Simulation summary

CoGa4IrSc2 [Amm2, #38] by SevenNet-0 (machine-learned potential) → enthalpy of formation -0.7 eV/atom